DFT-LDA run on MgCdZnO3 (Cm) finished: conduction-band effective mass = 0.15 m_0